Simulation summary

At the WC level, Ti₃Pt₃GeSi₂ [P6̄2m, #189] shows a theoretical energy gap of 0.0 eV. At the GGA-PBEsol level, SnPb3CGe3 [Amm2] shows a mean density of states in a window of roughly ±0.4 eV centred on EF of 0.287 states/eV per atom. According to MACE-MPA-0 (machine-learned potential), WMnAs(100) [P4/nmm, #129] (7.5 Å film) has a specific surface energy of 1.3 J/m2. At the RPBE level, TiNbCo₄ [F4̄3m, #216] shows a mean density of states in a window of roughly ±0.4 eV centred on EF of 1.451 states/eV per atom, a spin polarization near the Fermi level of -9.29 % and a highest spin moment of any atom of 0.371 μB. At the r²SCAN level, a neutral missing manganese atom in CrMnO₄ [Cmmm, #65] (24-atom cell, from the pure elements) (remark: doubtful: it includes the strain energy of another functional's geometry) shows a defect formation enthalpy ΔHf of 8.8 eV. At the LDA level, a neutral missing arsenic atom (site 2 of 4) in In₃As₂Sb [P3m1, #156] (36-atom cell, from the pure elements) (remark: doubtful: it includes the strain energy of another functional's geometry) shows a defect formation enthalpy ΔHf of 2.7 eV. At the r²SCAN level, BeGa2Ti3 [P-3m1] shows a mean density of states in a window of roughly ±0.4 eV centred on EF of 0.810 states/eV per atom. At the HSE06@PBE level, tetragonal HfO₂(100) (3.6 Å film) shows an E_vac − E_VBM of 7.2 eV. According to GGA-PBE, ordered PtGe₀.₅Si₀.₅(010) [Pmc2₁, #26] (17.9 Å film) has a work function of 4.6 eV. According to GGA-PBEsol, Ag₃Sb(100) [Pmmn, #59] (9.8 Å film) (remark: doubtful: it includes the strain energy of another functional's geometry) has a specific surface energy of 0.7 J/m2. According to GGA-PBEsol, Sr₂TiRuO₆ [P4/mmm, #123] has a formation energy from the elements of -2.6 eV per atom. According to GGA-PBE, a thin (110)-oriented layer of InAs (about 9 Å thick, with Sb for the outermost As) has an E_vac − E_VBM of 4.5 eV. At the LDA level, ordered InP₀.₅As₀.₅ [R3̄m, #166] (remark: doubtful: it includes the strain energy of another functional's geometry) shows a formation energy from the elements of -0.1 eV per atom. At the GGA-PBEsol level, Si substituting for Ga (site 3 of 5) in Ga5AlAs6 [P3m1] (1 in 15) shows an energy of substitution of 1.2 eV. According to GGA-PBE, a neutral missing aluminum atom (site 2 of 2) in MgAl₃B₈ [Pmmm, #47] (48-atom cell) has a mean density of states in a window of roughly ±0.4 eV centred on EF of 0.112 states/eV per atom. According to GGA-PBE, C40 CrSi₂(0001) (12.7 Å film) (remark: doubtful) has a specific surface energy of 1.9 J/m2.